PBE run on Ge2SnTe3(010) surface (space group Cm), 6.5 Å film finished: calculated smallest direct gap = 0.705 eV